{"compound": "polar orthorhombic (Pca21) ZrO2 with Dy on 12.5% of the cation sites and compensating vacancies on 3.12% of the O sites", "system": "stress-free, one quasi-random Zr28Dy4O62 cell", "method": "HSE06 hybrid DFT", "remark": "not checked against measurements; a more distorted form of the stress-free polar phase is lower; 4f levels left out", "theoretical band gap (counting any defect levels) [eV]": 5.07}
{"compound": "reaction Ru(Cp)* → Ru(cyclo[CCHCHCHCH])* + H* on Ru(10-11)", "method": "RPBE//rev-vdW-DF2", "activation barrier from the adsorbed reactant [eV]": 1.24}
{"compound": "atomic S adsorbed on amorphous Al2O3 with 7.2 OH per nm²", "system": "coverage 0.90 per nm², reacted: SOH (with OH from the surface, on Al)", "method": "RPBE-D3//r2SCAN+rVV10", "remark": "not checked against measurements; one small patch, and a learned potential made the glass; the surface is metastable, as it has a lower form; other products may be lower", "reactive adsorption energy from the gas (negative if exothermic) [eV]": -1.57}
{"compound": "loss of one H atom from adsorbed SiHI3 to the Ni/Si-terminated NiSi(111) surface, leaving SiI3* and H*", "method": "harmonic transition-state theory on RPBE//rev-vdW-DF2", "remark": "further bonds break past the saddle; the reactant is unbound in this method, so this means little", "log10 of the forward rate constant in s⁻¹ (200 °C)": 10.7, "log10 of the forward rate constant in s⁻¹ (300 °C)": 11.0, "log10 of the forward rate constant in s⁻¹ (400 °C)": 11.2}
{"compound": "GaN(0001) surface with spectator H adatoms away from the reaction site", "system": "reaction Al(CH3)3(g) + NH2* → NH(Al(CH3)2)* + CH4(g) (exchange with a surface group; the two bonds swap partners) at a surface Ga atom, 3/4 ML H, with an H-terminated Ga neighbour, 1.05 nm² supercell", "method": "transition-state theory on RPBE//r2SCAN+rVV10", "remark": "not checked against measurements; other bonds change too; the surface rearranged as it relaxed", "log10 of the rate of crossing the barrier in s⁻¹ (from the gas at 1 Torr, per free site, 700 °C)": -4.5, "log10 of the rate of crossing the barrier in s⁻¹ (from the gas at 1 Torr, per free site, 900 °C)": -3.8, "log10 of the rate of crossing the barrier in s⁻¹ (from the gas at 1 Torr, per free site, 1100 °C)": -3.2}
{"compound": "the second intermediate in the aqueous cleavage of the Si-O bond of Si(OSi(OH)3)(OH)2-OSi(OH)3 (a cluster model of SiO2) by HF with H3O⁺", "system": "3 further explicit waters, etchant at 1 mol/L, its parts already together, associative path; at this point: adduct", "method": "B3LYP-D4/C-PCM", "Si-O distance (bond to the leaving group) [Å]": 1.666, "Si-F distance (new bond) [Å]": 1.796, "angle between the new bond and the bond to the leaving group [degrees]": 88}
{"compound": "Si monovacancy near the SiO2/Si(001) interface (model 3)", "system": "0.6 Å deep in the Si from interface 2, site with 2 O and 2 Si bonds", "method": "HISS", "remark": "one site in one model; includes a wider rearrangement of the stack; not converged with the cell's size; the same calculation in HSE06 missed its lab check", "transition level above valence band of Si (+1/0) [eV]": 0.43}
{"compound": "gas-phase dissociative electron attachment e⁻ + OiPr → MeCHO + CH3⁻", "system": "parent molecule: isopropoxyl radical", "method": "r2SCAN-D4//ωB97X-D3(BJ)", "remark": "not checked against measurements", "thermochemical threshold energy at 0 K [eV]": 0.40}
{"compound": "aqueous cleavage of the Si-H bond of Si(OSiH3)(SiH3)(OH)-H (a cluster model of silicon with oxygen) by HF2⁻", "system": "1 M etchant, 3 more waters treated explicitly, associative channel", "method": "r2SCAN-D4/SMD//B3LYP-D4", "remark": "this method missed its lab check", "Gibbs energy barrier at 25 °C (largest rise from the reactants or any minimum reached first) [kJ/mol]": 38.7, "log10 of the Eyring rate per bond in s⁻¹ (25 °C, 1 mol/L of etchant)": 6.0}
{"compound": "the gas-phase dissociative ionization e⁻ + SiMe(OH) → Si(OH)⁺ + CH3 + 2 e⁻", "method": "r2SCAN-D4//ωB97X-D3(BJ)", "remark": "not checked against measurements", "thermochemical threshold energy at 0 K [eV]": 9.74}
{"compound": "amorphous Mo80Al20", "system": "melt-quenched, atoms at rest", "method": "PBEsol + Kubo-Greenwood", "remark": "the same calculation in r2SCAN missed its lab check on glasses; one sample is partly crystalline; not fully relaxed; a learned potential made the glass", "residual resistivity [μΩ cm]": 123}
{"compound": "Si2N2O", "space_group": "Cmc21", "system": "Cu on Si's site, in its lowest form at each charge", "method": "r2SCAN meta-GGA", "remark": "the supercell may bias an open shell's anisotropy; not checked against measurements", "slope of the formation energy with tensile biaxial strain in the (001) plane (charge -2, Fermi level at the valence band top) [meV/%]": -226, "slope of the formation energy with tensile strain under uniaxial stress along [100] (charge -2, Fermi level at the valence band top) [meV/%]": -111}